First-principles data

Compound  Space group  Functional  Result
C12H8Cl2FeN4  P21/c  r²SCAN+rVV10 shifted to the HSE06 gap  long-wavelength limit of the optical refractive index n_∞ 1.87; high-frequency relative permittivity 3.49; n at 589 nm 2.05; static electronic birefringence 0.416; refractive-index anisotropy at 589 nm 0.712; absorption threshold for vertical transitions at α = 1 μm⁻¹ 2.30 eV
Ag1 F4 Sr1  C2/m  r2SCAN meta-GGA  energy above hull (E_hull) 26 meV/atom; cohesive energy 4.14 eV per atom; mass density 4.85 g/cc
C1 Sb1 Zr3  Cmcm  r2SCAN meta-GGA  per-atom electron population of the occupied Sb(5p) states 3.6; centroid of the occupied Sb 5p PDOS (E_F = 0) -3.64 eV
Fe4Ti2O9  P-1  r²SCAN+U  C24 -2.7 GPa; C25 0.4 GPa; C26 10.9 GPa; C34 -23.9 GPa; C35 2.9 GPa; C36 -3.7 GPa
LaMoO4  I41/a  r²SCAN+U  net spin moment 0.17 μ_B/atom
BaBiSe3  P212121  r²SCAN+rVV10  per-atom electron population of the occupied Ba(5p) states 6.0; band center ε_5p − E_VBM of occupied Ba states -12.35 eV; per-atom electron population of the occupied Bi(6s) states 1.9; band center ε_6s − E_VBM of occupied Bi states -10.45 eV; per-atom electron population of the occupied Bi(6p) states 2.3; per-atom electron population of the occupied Se(4p) states 4.8
B4 Ru4 Y1  I41/acd  r2SCAN meta-GGA  imaginary part of the interband dielectric function at 3 eV 17; imaginary part of the interband dielectric function at 5 eV 9.1
Rb2PuBr4Cl2  C2/m  r²SCAN+rVV10  NN Pu–Cl separation 2.57 Å; NN Pu–Br separation 2.76 Å; NN Rb–Cl separation 3.32 Å
As1 Ba1 Ca1 F1  P4/nmm  r²SCAN+rVV10  magnitude of the Ca quadrupole coupling constant 0.014 MHz; Ca NQR frequency ν_NQR (highest line) 0.003 MHz; V_zz(As) 3.26 ×10²¹ V/m²; EFG asymmetry parameter η at the As site 0.00; magnitude of the As quadrupole coupling constant 24.5 MHz; As NQR frequency ν_NQR (highest line) 12.3 MHz
Ca2 Mg1 O6 Rh1  P21/c  r2SCAN meta-GGA  K/μ 1.90; longitudinal sound velocity v_L 7.46 km/s; v_t 4.15 km/s; average elastic wave velocity v_m 4.62 km/s; T_D 612 K; κ_L,min 1.7 W/(m K)
Ba2 N1 Rh1 Zn1  P21/m  r²SCAN+rVV10  worst-axis ρ_0λ 355 ×10⁻¹⁶ Ω m²
Ba1 Cl4 H2  Fddd  r²SCAN+rVV10  V_zz(Ba) 3.54 ×10²¹ V/m²; EFG asymmetry parameter η at the Ba site 0.58; magnitude of the Ba quadrupole coupling constant 20.2 MHz; Ba NQR frequency ν_NQR (highest line) 10.6 MHz; V_zz(H) 0.63 ×10²¹ V/m²; EFG asymmetry parameter η at the H site 0.01
K4 O12 Pb1 U3  Im-3m  r²SCAN shifted to the HSE06 gap  long-wavelength limit of the optical refractive index n_∞ 2.04; high-frequency relative permittivity 4.16; n at 589 nm 2.11; Abbe value 21; absorption threshold for vertical transitions at α = 1 μm⁻¹ 4.15 eV; calculated absorption threshold measured from the band-gap energy 0.82 eV
C3 Si3 Ta2 Y4  C2/c  r2SCAN meta-GGA  V_zz(Ta) 10.1 ×10²¹ V/m²; EFG asymmetry parameter η at the Ta site 0.21; magnitude of the Ta quadrupole coupling constant 773 MHz; Ta NQR frequency ν_NQR (highest line) 165 MHz
Au1 Ni1 Zn6  P4/mmm  r2SCAN meta-GGA  lightness (L*) 86; CIELAB a* 0.00; CIELAB b* (+ yellow, − blue) 3; C* value in CIELAB color space 3
SrYAg2  P4/mmm  r2SCAN meta-GGA  formation energy per atom -0.27 eV per atom